Calculated properties

Task: estimate the rev-vdW-DF2 result for the elementary step SiHN(C(CH3)(NCH3))(CH3)* → SiH* + Me-amd* on the (10-15) surface of ruthenium (Me-amd: N,N'-dimethylacetamidinate) (remark: this method missed its lab check; a lower path, on which other bonds change too, may exist).
Answer: activation barrier from the adsorbed reactant 0.89 eV

Q: What does transition-state theory on rev-vdW-DF2//r²SCAN+rVV10 give for the reaction HfCp(OMe)3 → C8H13HfO3* + H* (by C-H scission; HfCp(OMe)3 = (cyclopentadienyl)trimethoxohafnium) at a full inhibitor layer of (dimethylamino)trimethylsilane (bound by SiMe3(NMe2) → SiC5H14N* + ½ H2; 2.0 per nm²), less one molecule per cell, on bare W(110) (1.48 nm² cell, gas at 10 Pa) (remark: not checked against measurements; with estimated vibrations)?
A: The Arrhenius activation energy of the reaction from the adsorbed state (250 °C) is 0.75 eV, the log10 of the rate constant of the reaction from the adsorbed state in s⁻¹ (250 °C) is 5.9 and the log10 of the reaction probability per collision (250 °C) is 0.0.